Crystal; Symmetry; System; Method; Result; experiment
potassium manganese selenide K2MnSe2; Ibam; -; r²SCAN+rVV10, Reuss's bound at 300 K; bulk modulus (Reuss bound) at room temperature calculated with r²SCAN 23.9 GPa; -
ZnBeSi2N4; I-4; -; ensemble Monte Carlo (on r²SCAN's valleys corrected by HSE06); electron drift velocity under an applied field of 100 kV/cm 1.66 10⁷ cm/s; -
palladium telluride Pd13Te2; C2/m; -; r2SCAN; bulk elastic modulus 157 GPa; -
iron nickel arsenide FeNiAs4; P2/m; -; Meep, on r²SCAN; "wire-grid polarizer extinction ratio at 365 nm 44.8 dB; WGP transmission T (λ = 365 nm) 61 %"; -
Y-Pt compound Y2Pt; Pnma; -; Meep, on r²SCAN; "wire-grid polarizer extinction ratio at 248 nm 32.6 dB; WGP transmission T (λ = 248 nm) 45 %"; -
Li2BeSiS4; Pc; -; r²SCAN+rVV10; atomic volume 17.7 Å³ per atom; -
AgZn2GaSe4; I-42m; -; a fit to the RPA's screening (on r²SCAN's bands); range-separation parameter μ 1.22 Å⁻¹; -
chalcopyrite cadmium germanium arsenide; -; -; r²SCAN+rVV10; phonon thermal conductivity κph in the direction where it is highest, from the Boltzmann equation with r2SCAN at room temperature 7.07 W/m-K; -
Ba2Ru7O18; P-1; -; r2SCAN; bulk elastic modulus 134 GPa; -
ErCu4Ge2; P42/mnm; -; r2SCAN; "crystallographic density Dx 9.04 g/cc; energy relative to competing phases 27 meV per atom; electronic density of states at the Fermi level N(EF) 0.38 per eV per atom"; -
rutile manganese difluoride; P42/mnm; -; Boltzmann equation in r²SCAN+U; "κC/(κP + κC) at room temperature (r2SCAN+U phonon BTE) 4.96 %; average frequency-normalised phonon broadening at room temperature at the r2SCAN+U level 3.3 %"; -
scandium hafnium gallium germanide ScHfGaGe3; Amm2; -; r2SCAN; enthalpy of formation -0.54 eV per atom; -
P; P-3m1; -; r²SCAN+D4; "crystallographic density Dx 2.39 g/cc; energy relative to competing phases 54 meV per atom"; P (white (cubic), I-43m): density 1.82 g/cm³
lanthanum rhodium silicide LaRhSi; P213; -; isotropic Eliashberg theory in r²SCAN; Tc (iso. Eliashberg, r2SCAN) 0.0 K; superconducting temperature 4.35 K (cubic)
Sb2OSeS; C2/m; -; HSE06+D3; enthalpy of formation -0.62 eV per atom; -
Ga4V2O9; C2/m; -; HSE06; "calculated lowest direct bandgap 3.28 eV; calculated energy gap including spin-orbit interaction 3.28 eV"; -
NaGeBO4; I-4; -; HSE06; largest principal value of the lattice thermal conductivity tensor at room temperature (HSE06, phonon BTE) 10.34 W/m-K; -
SbO2(OH); P21/c; temperature: 300; Boltzmann equation in the hybrid HSE06; "orientationally averaged κph at room temperature from the BTE with HSE06 force constants 11.87 W/m-K; κL along the lowest-κL direction (HSE06, 300 K) 10.0 W/m-K; κL anisotropy (max/min) at room temperature from the HSE06 phonon BTE 1.30; average fractional linewidth Γ/ω at room temperature from the HSE06 phonon BTE 1.86 %; κC/(κP + κC) at room temperature (phonon BTE, HSE06) 1.87 %"; -
La2NiTiO6; P21/c; -; r²SCAN+U, at 300 K with vibrations; finite-temperature volume V at room temperature (r²SCAN+U, vibrations included) 12.32 Å³ per atom; -
cubic quadruple perovskite CdMn7O12; -; -; r2SCAN; calculated band-gap energy 0.00 eV; -
SrLaZnRuO6; F-43m; -; r2SCAN; total magnetic moment per atom 0.00 μ_B/atom; -
BiScS3; Pnma; temperature: 300; Boltzmann equation in r²SCAN+rVV10; "directionally averaged lattice thermal conductivity κL at room temperature from the r2SCAN phonon BTE 2.87 W/m-K; minimum principal component of κph(300 K) from the BTE at the r²SCAN level 1.35 W/m-K; κL,max/κL,min at room temperature (r2SCAN, BTE) 4.12; mean relative spectral width of the phonon modes at room temperature from Boltzmann transport theory at the r²SCAN level 1.90 %; off-diagonal share of the lattice thermal conductivity at room temperature from r2SCAN Boltzmann transport 7.21 %"; -
Ti-Pd-Al compound TiPd2Al3; P4/mmm; -; r2SCAN; "G 65 GPa; elastic modulus 170 GPa"; -
Li-Cu-Al compound Li3Cu2Al4; P-3m1; -; r2SCAN; "crystallographic density Dx 3.51 g/cc; energy relative to competing phases 8 meV per atom; cohesive energy of the solid 3.23 eV per atom; electronic density of states at the Fermi level N(EF) 0.13 per eV per atom"; -